Simulation summary

P migration by the interstitial mechanism in Ru in P63/mmc (at the highest saddle for diffusion in three dimensions, P next to 4 Ru) was studied in r²SCAN, where its net Bader charge of phosphorus equals 0.56 e and its P Bader volume equals 9.5 Å3.
the gas-phase reaction SiH3(vinyl) → SiH4 + C2H2 was studied in r2SCAN-D4//PBE0-D3(BJ) (remark: not checked against measurements), where its HTS − H_reactants at 298 K, single step equals 377.9 kJ mol⁻¹.
Within r2SCAN+rVV10, a surface Zn atom (bonded to 3 O, and to F of the adsorbate; 1.6 Å below the adsorbate-free surface's top heavy atom) beside intact adsorbed BF3 on clean amorphous InGaZnO4 surface (θ = 0.86 nm⁻²) (remark: one small patch, and a learned potential made the glass) is found to have a length of the shortest zinc–oxygen bond of 1.89 angstrom, a longest Zn–O bond length of 2.02 angstrom and a d(Zn–F_ads) of 2.02 angstrom.
Within ωB97M-V/SMD//B3LYP-D4 with 12 explicit outer waters plus a DLPNO-CCSD(T) correction found without them, the reaction [Hf(OH)6]²⁻ + C2H2O4 ⇌ [Hf(C2O4)(OH)4]²⁻ + 2 H2O in aqueous solution (ligand, in any protonation state: oxalate) (remark: not checked against measurements, and ωB97M-V/SMD's mean absolute error on binding constants is 1.8 log units; a structure keeps a stray imaginary mode) is found to have a decimal logarithm of the equilibrium constant K at 25 °C of 16.2.
Co at an interstitial site (Co(i)) in monoclinic HfO2 was studied in r2SCAN with HSE06 band edges (remark: a lower state may be missing; a further charge may be stable), where its lower limit of the stable charge states equals -1 e.
Si(OEt)4 adsorbed on bare β-Ga2O3(010) (adsorbed as the whole molecule, 0.73 per square nanometre) was studied in rev-vdW-DF2//r2SCAN+rVV10 (remark: not checked against measurements; the surface is metastable, as it has a lower form; a bond of the surface opens), where its ΔE_ads (negative means binding) equals -3.06 eV.
the step in which adsorbed NH2 and adsorbed O react to give adsorbed NH and adsorbed OH on Mo(321) was studied in harmonic transition-state theory on optB88-vdW//rev-vdW-DF2 (remark: the same calculation in rev-vdW-DF2 missed its lab check on barriers), where its log10 of the forward rate coefficient in s⁻¹ per surface site at 200 °C, for unit coverages of the reactants equals 2.2, its log10 of the forward rate coefficient in s⁻¹ per surface site at 300 °C, for unit coverages of the reactants equals 4.0, its log10 of the forward rate coefficient in s⁻¹ per surface site at 400 °C, for unit coverages of the reactants equals 5.3 and its log10 kb (s⁻¹ per site, unit coverages) at 300 °C equals 7.0.
gaseous In(tBu)2⁻ (anion of: bis(tert-butyl)indium) was studied in ωB97M-V//ωB97X-D3(BJ), where its multiplicity of the electronic ground state equals 1.